Substitutional Sc on the Be site in wurtzite BeO (P63mc) was studied in DD-RSH-CAM, where its distance between Sc and its nearest neighbor O in the -3 charge state equals 1.96 angstrom, its off-center displacement of Sc (charge state -3) equals 0.48 angstrom, its distance between Sc and its nearest neighbor O in the -5 charge state equals 1.98 angstrom and its off-center displacement of Sc (charge state -5) equals 0.37 angstrom.

Within DD-RSH-CAM, Sc on Ta's site in ferroelectric LiTaO3 (R3c) (remark: this charge state isn't settled) is found to have a distance between Sc and its nearest neighbor O in the -2 charge state of 2.03 angstrom and an off-center displacement of Sc (charge state -2) of 0.02 angstrom.